Compound  Space group  Functional  Theoretical smallest same-k valence-to-conduction gap with SOC [eV]
Cs3K2AgBi2  R-3m, no. 166  r2SCAN+rVV10  1.02
PbGaBrCl2  P21/m  r2SCAN+rVV10  2.70
NaIn4I5  I4/m, no. 87  r2SCAN+rVV10  1.72
CsAuCl4 (cesium tetrachloroaurate)  C2/c, no. 15  r2SCAN+rVV10  2.01
Na2CaPbCl8  P2/m  r2SCAN+rVV10  1.11
Ba2V2Te2O11  P2_1/m, no. 11  r2SCAN meta-GGA  3.56
HS2IO8  P2_1/c, no. 14  r2SCAN+rVV10  3.49
Cs2RbK(TeO3)2  P-3m1  r2SCAN meta-GGA  3.97